Q: What does PBEsol give for Si: the Si(001) surface with 1 Al and 3 N added, structure dd8186?
A: The E − E$_{initial}$ is -1.01 eV.